First-principles data

yttrium-doped, cation-deficient ZnO, hexagonal BN-like polymorph with planarity enforced, 12.5% dopant and 6.25% compensating vacancies on cation sites (stress-free, one quasi-random Zn39Y6O48 cell) was studied in DFT-PBEsol (remark: not checked against measurements), where its energy relative to the wurtzite-type (B4) structure equals 120.1 meV per formula unit.
Within DFT-r2SCAN, rocksalt Al0.67Sc0.33N co-doped with 4.17% Hf on the cation sublattice and 4.17% C on the anion sublattice (stress-free, one quasi-random Al30Sc16Hf2C2N46 cell) (remark: the same calculation in r2SCAN+rVV10 missed its lab check) is found to have an energy relative to the wurtzite-type (B4) structure of 145.8 meV per formula unit.